We ran r2SCAN+rVV10 on In6Al5GaS6Se6 (space group P31m) (remark: doubtful: it includes the strain energy of another functional's geometry) and found that its energy of mixing from InGaSSe and InAlSSe in the P3m1 structure is 2.286 meV/atom.